Within G₀W₀@HSE06, Cs2CdSe3 [#9] (start: HSE06) is found to have a minimum direct G0W0 band gap (HSE06 starting point) of 3.68 eV and an excess of the smallest direct quasiparticle bandgap over the fundamental one in one-shot GW from HSE06 of 0.31 eV.
pyrite-type PtN2 was studied in G₀W₀@HSE06, where its minimum direct G0W0 band gap (HSE06 starting point) equals 2.85 eV and its excess of the smallest direct quasiparticle bandgap over the fundamental one in one-shot GW from HSE06 equals 0.35 eV.
Within G₀W₀@HSE06, HgZnF4 [P2/c] is found to have a minimum direct G0W0 band gap (HSE06 starting point) of 5.87 eV and an excess of the smallest direct quasiparticle bandgap over the fundamental one in one-shot GW from HSE06 of 0.31 eV.
Cs10CrAs14O4I2 [P1] (start: HSE06) was studied in G₀W₀@HSE06, where its minimum direct G0W0 band gap (HSE06 starting point) equals 2.54 eV and its excess of the smallest direct quasiparticle bandgap over the fundamental one in one-shot GW from HSE06 equals 0.03 eV.
Rb2TlBi2F10 [#47] (start: HSE06) was studied in G₀W₀@HSE06, where its minimum direct G0W0 band gap (HSE06 starting point) equals 5.51 eV and its excess of the smallest direct quasiparticle bandgap over the fundamental one in one-shot GW from HSE06 equals 0.31 eV.
TlCd5O(OH)6F5 [Pm] (start: HSE06) was studied in G₀W₀@HSE06, where its minimum direct G0W0 band gap (HSE06 starting point) equals 3.65 eV and its excess of the smallest direct quasiparticle bandgap over the fundamental one in one-shot GW from HSE06 equals 0.01 eV.
Within G₀W₀@HSE06, B3NO6 [#5] (start: HSE06) is found to have a minimum direct G0W0 band gap (HSE06 starting point) of 6.70 eV and an excess of the smallest direct quasiparticle bandgap over the fundamental one in one-shot GW from HSE06 of 0.00 eV.
Within G₀W₀@HSE06, Rb3VS4 [#217] is found to have a minimum direct G0W0 band gap (HSE06 starting point) of 3.46 eV and an excess of the smallest direct quasiparticle bandgap over the fundamental one in one-shot GW from HSE06 of 0.00 eV.
Within G₀W₀@HSE06, ordered BeSn0.5Si0.5As2 [#82] is found to have a minimum direct G0W0 band gap (HSE06 starting point) of 2.05 eV and an excess of the smallest direct quasiparticle bandgap over the fundamental one in one-shot GW from HSE06 of 0.39 eV.
K4CdO3 [#44] was studied in G₀W₀@HSE06, where its minimum direct G0W0 band gap (HSE06 starting point) equals 3.63 eV and its excess of the smallest direct quasiparticle bandgap over the fundamental one in one-shot GW from HSE06 equals 0.06 eV.
CsBaSi2NH6F22 [#1] (start: HSE06) was studied in G₀W₀@HSE06, where its minimum direct G0W0 band gap (HSE06 starting point) equals 11.33 eV and its excess of the smallest direct quasiparticle bandgap over the fundamental one in one-shot GW from HSE06 equals 0.00 eV.
K3InAs2 [Ibam] (start: HSE06) was studied in G₀W₀@HSE06, where its minimum direct G0W0 band gap (HSE06 starting point) equals 1.71 eV and its excess of the smallest direct quasiparticle bandgap over the fundamental one in one-shot GW from HSE06 equals 0.00 eV.
Within G₀W₀@HSE06, CaLaMgTaO6 [#4] (start: HSE06) is found to have a minimum direct G0W0 band gap (HSE06 starting point) of 7.08 eV and an excess of the smallest direct quasiparticle bandgap over the fundamental one in one-shot GW from HSE06 of 0.00 eV.
Within G₀W₀@HSE06, ordered Cd0.8Zn0.2S [#160] is found to have a minimum direct G0W0 band gap (HSE06 starting point) of 2.70 eV and an excess of the smallest direct quasiparticle bandgap over the fundamental one in one-shot GW from HSE06 of 0.00 eV.
HfCuAsSe [P3m1] (start: HSE06) was studied in G₀W₀@HSE06, where its minimum direct G0W0 band gap (HSE06 starting point) equals 1.13 eV and its excess of the smallest direct quasiparticle bandgap over the fundamental one in one-shot GW from HSE06 equals 0.61 eV.